First-principles data

* gaseous Ti(SH), name: (sulfanyl)titanium: ωB97X-D3(BJ) zero-point energy 0.220 eV
* e + WF2(OH) → OH + WF2+ + 2e (dissociative ionization, gas phase): ωB97M-V//ωB97X-D3(BJ) (remark: not checked against measurements; a ground state's spin is unsure) thermochemical threshold Eth(0 K) 12.92 eV
* SiH2Cl2 on a suspended single layer of WSe2, molecular adsorption, coverage 0.66 nm⁻²: r2SCAN+rVV10 closest nonbonded contact between adsorbate Si and surface Se 3.74 Å, largest-magnitude change in Si-Cl bond length on adsorption (signed) 0.002 Å, largest-magnitude change in Si-H bond length on adsorption (signed) -0.001 Å
* a-InGaZnO4 (cooling rate 270 K/ps), O atom (neighbours Ga at 1.86 Å (which has 5 O), Zn at 1.94 Å (4 O), In at 2.13 Å (5 O); 2.62 Å from the defect) at an O vacancy (charge 0; the missing O was bonded to 2 Ga and 1 Zn; nearest metals Zn at 1.6 Å, Ga at 1.8 Å, Ga at 1.8 Å, Zn at 3.2 Å and In at 3.4 Å), 1 eV smearing, energy calibration from the experimental ZnO peak position: r2SCAN with a full core hole (remark: not checked against measurements; a learned potential made the glass) O K-edge XANES peak height (absolute cross section, peak 1 of 3) 1.02 Mb, cross section at the 2nd of 3 maxima in the O K-edge NEXAFS 0.58 Mb, photoabsorption cross-section σ at the 3rd of 3 O K-edge peaks 0.40 Mb
* adsorbed O3 on unpassivated Ge(100) with a p(2×2) buckled-dimer reconstruction, molecular adsorption, coverage 0.78 nm⁻²: r2SCAN+rVV10 (remark: at best metastable, as a reacted form is lower in r2SCAN+rVV10) Bader charge on the adsorbate (net, positive for electron loss) -1.24 e, vacuum level shift upon adsorption 0.57 eV
* clean NiSi(010) surface (indexed in Pnma with b as the shortest axis), O atom (bonded to H and C, and to Ni of the surface) of intact adsorbed CF3COOH, adsorbate coverage of 0.89 per nm²: r2SCAN on r2SCAN+rVV10 geometries (remark: the thin slab distorts; the surface is metastable, as it has a lower form; at best metastable, as a reacted form is lower) ground-state QTAIM charge of O -1.19 e, QTAIM charge of O in the presence of the core hole, including the hole's charge -0.77 e, extra electrons in the adsorbate's Bader volumes with the core hole relative to the ground state (overestimate of charge transfer) 0.43
* surface reaction H2O_ad → OH_ad + H_ad on Al-terminated RuAl(100) in the presence of 20.5 coadsorbed O per nm², 1.07 nm² of surface per periodic cell: optB88-vdW//rev-vdW-DF2 (remark: not checked against measurements; the surface itself rearranges; an adsorbed state may be short-lived; the layer rearranges into a higher form than its reference, and a lower one may exist; the layer has a lower arrangement that the search missed; may include a further rebuilding of the surface) ΔrE for separately adsorbed species -2.07 eV
* surface reaction cyclo[CH2CH2CH2CH2CH2CH2](ads) → cyclo[CH2CH2CH2CH2CH2CH](ads) + H(ads) on Cu(111): optB88-vdW//rev-vdW-DF2 (remark: the same calculation in rev-vdW-DF2 missed its lab check) forward activation barrier from the adsorbed reactant 1.53 eV, energy of the activated complex relative to the reactant in the gas phase 0.92 eV
* surface reaction MoO(NH2)(OH)(ads) + H(ads) → MoO(NH2)(ads) + H2O(ads) on Mo/N-terminated β-Mo2N(001): r2SCAN+rVV10//rev-vdW-DF2 (remark: the same calculation in rev-vdW-DF2 missed its lab check; the saddle is only one stage's, and another may be higher; a much lower path may exist; DFT didn't follow the whole path) Ea relative to separately adsorbed reactants 1.82 eV
* gas-phase reaction Cu(thd)2 → Cu(thd) + thd, thd: 2,2,6,6-tetramethyl-3,5-heptanedionato: PBE0-D3(BJ) Cu-L bond length in the reactant (L = leaving ligand, bound through O) 1.903 Å, summed Wiberg-Mayer bond order to the departing ligand 0.58, Bader fragment charge of the leaving ligand before dissociation -0.63 e, non-ZPE-corrected dissociation energy to fragments in their unrelaxed geometries 409 kJ mol⁻¹
* monoclinic zirconium oxide, C–vacancy complex (C_O–V_O), charge +1, spin 1/2, on the O site with 4 Zr at a mean 2.21 Å and the O site with 3 Zr at a mean 2.09 Å, about C1 symmetry, nucleus: Zr with 6 O at 2.06 to 2.32 Å and 1 C at 2.39 Å, 2.39 Å from the atom with the most spin: r2SCAN on HSE06 geometries (remark: this charge is never the stable one) atomic spin population (Voronoi partitioning) 0.027 electrons
* p(2×2) asymmetric-dimer reconstruction of clean Si(100), Cl atom (in Cl5Si2; bonded to Si; Cl-Si 2.07 Å; one of 4 alike) of reacted Si2Cl6 (split into Cl5Si2 (on Si) and Cl (on Si)), adsorbate coverage of 0.85 per nm²: HSE06 ΔSCF on r2SCAN+rVV10 geometries (remark: its lab check passed, but had no case like this; other products may be lower) Cl 2p3/2 XPS peak position on a binding-energy scale zeroed at the adsorbate-free surface's vacuum level and calibrated with one measured line 204.77 eV
* tetragonal Nb4N3 [I4/mmm], Al diffusing by the vacancy mechanism, substitutional on the Nb site, paired with V_Nb: r²SCAN (remark: not checked against measurements; activation energies built on it missed their lab check) barrier to migration parallel to the (001) plane 3.53 eV, upper bound on the migration barrier for three-dimensional diffusion 4.19 eV, peak energy of the highest impurity–vacancy exchange step, measured from the most strongly bound impurity–vacancy pair 1.75 eV
* the aqueous cleavage of the Si-N bond of Si(NH2)2F-NHSiH3 (a cluster model of silicon nitride) by acid hydrolysis with H3O⁺, 1 further explicit water, etchant at 1 mol/L, associative path: PBE0-D3(BJ)/SMD//B3LYP-D4 (remark: this method missed its lab check; with so few waters the separated reactants lie too high, so the etchant seems too reactive) Gibbs free energy of the third intermediate (adduct) relative to the separated reactants at 25 °C -112.0 kJ mol⁻¹, TS4 Gibbs energy ΔG referenced to the separate reactants at 25 °C (Si–N bond rupture) -92.6 kJ mol⁻¹, G_rel of the product complex (25 °C, reference: infinitely separated reactants) -126.3 kJ mol⁻¹
* amorphous In-Ga-O with In:Ga = 1:5, Ga atom (bonded to 5 O; 2.67 Å from the defect) at an O vacancy holding two H (charge 0; as two H on metals; the missing O was bonded to 1 In and 3 Ga; nearest metals Ga at 2.1 Å, Ga at 2.1 Å, In at 2.3 Å, Ga at 2.8 Å and In at 3.5 Å): r²SCAN (remark: not checked against measurements; a learned potential made the glass; with the core hole its sign may differ) Ga 1s binding energy shift in the initial-state approximation, relative to the Ga mean in the pristine film 0.11 eV, Ga 1s binding energy shift in the initial-state approximation, relative to the same atom without the defect -0.10 eV
* gaseous ZrF(OH)2⁻, singlet, anion of: fluorodihydroxozirconium: ωB97X-D3(BJ) d(Zr–F) 1.962 Å, min. Zr-O distance (centre to ligand) 1.979 Å, longest Zr(center)–O(ligand) distance 1.992 Å, smallest ∠(F–Zr–O) 117 degrees, maximum F-Zr-O angle 120 degrees, O–Zr–O angle 122 degrees